First-principles data

When the N–F complex (N_O–F_O) in magnesium monoxide (charge +1, spin 1/2, about C2 symmetry, nucleus: F with 6 Mg at 2.17 to 2.25 Å, part of the defect, 2.98 Å from the atom with the most spin) is calculated with PBEsol on HSE06 geometries, the Voronoi atomic spin population ρ is -0.002 electrons.

We ran HSE06 on Al on La's site next to a vacancy of O in hexagonal La2O3 in P-3m1 (charge -1, spin 1/2, on the O site with 4 La at a mean 2.39 Å, about Cs symmetry, nucleus: La with 6 O at 2.35 to 2.86 Å, 3.83 Å from the atom with the most spin) and found that its Voronoi atomic spin population ρ is 0.139 electrons, its l = 0 projected spin population in the atom's PAW sphere is 0.003 electrons, its site-projected net spin of p character (PAW sphere) is 0.005 electrons, its atomic d spin population ρ_d (PAW sphere) is 0.051 electrons and its f component of the site's PAW-sphere spin magnetisation is 0.007 electrons.

When the Ti–C complex (Ti_Hf–C_O) in ordered Hf0.5Zr0.5O2 in Pc, #7 (polar orthorhombic phase, Hf and Zr in alternate (001) planes, charge +1, spin 1/2, on the O site with 2 Hf and 1 Zr at a mean 2.11 Å, about C1 symmetry, nucleus: Hf with 6 O at 2.10 to 2.29 Å and 1 C at 2.29 Å, 2.29 Å from the atom with the most spin) is calculated with HSE06 (remark: this charge is never the stable one), the Voronoi atomic spin population ρ is 0.055 electrons, the l = 0 projected spin population in the atom's PAW sphere is 0.002 electrons, the site-projected net spin of p character (PAW sphere) is 0.004 electrons and the atomic d spin population ρ_d (PAW sphere) is 0.041 electrons.

When the vacancy–Mn complex (V_N–Mn_Ga) in gallium mononitride (charge -1, spin 2, about C1 symmetry, nucleus: Mn with 3 N at 2.10 to 2.14 Å, part of the defect and with the most spin) is calculated with PBEsol on HSE06 geometries (remark: may be spin-contaminated), the Voronoi atomic spin population ρ is 3.870 electrons.

When a substitutional Co impurity at the Ti site (Co_Ti) in anatase (titanium(IV) oxide) (charge +2, spin 3/2, about C1 symmetry, nucleus: Ti with 6 O at 1.86 to 2.32 Å, 3.13 Å from the atom with the most spin) is calculated with HSE06 (remark: a lower, rearranged state exists), the Voronoi atomic spin population ρ is -0.015 electrons, the l = 0 projected spin population in the atom's PAW sphere is -0.001 electrons, the site-projected net spin of p character (PAW sphere) is -0.002 electrons and the atomic d spin population ρ_d (PAW sphere) is -0.013 electrons.

We ran PBEsol on HSE06 geometries on antisite Ga on the P sublattice (Ga_P) in gallium monophosphide (charge -1, spin 1/2, about Cs symmetry, nucleus: Ga with 4 Ga at 2.35 to 2.52 Å, part of the defect and with the most spin) and found that its Voronoi atomic spin population ρ is 0.223 electrons.

We ran PBEsol on HSE06 geometries on the La–La complex (La_Hf–La_Hf) in zircon-type hafnium(IV) silicate (charge 0, spin 1, about C1 symmetry, nucleus: La with 8 O at 2.26 to 2.48 Å, part of the defect, 4.83 Å from the atom with the most spin) (remark: the defect's images may have set the spin's place) and found that its Voronoi atomic spin population ρ is 0.021 electrons.

We ran PBEsol on HSE06 geometries on Ca on Ga's site next to Li on Ga's site in beta-Ga2O3 in C2/m (charge -2, spin 1/2, on the Ga site with 4 O at a mean 1.84 Å and the Ga site with 6 O at a mean 2.00 Å, about C1 symmetry, nucleus: Ga with 4 O at 1.78 to 1.89 Å, 3.01 Å from the atom with the most spin) and found that its Voronoi atomic spin population ρ is -0.001 electrons.